DFT results

amorphous multicomponent oxide with In, Ga and Zn cations in a mole ratio of 5:1:6, O atom (bonded to 4 In; 2.60 Å from the defect) at an O vacancy holding one H (charge +1; as H on metal; the missing O was bonded to 4 In; nearest metals In at 1.9 Å, In at 2.3 Å, In at 2.3 Å, In at 2.4 Å and In at 3.8 Å) | HSE06 on r2SCAN geometries (remark: such values missed their lab check; a learned potential made the glass) | NQCC C_Q for ¹⁷O: 3.06 MHz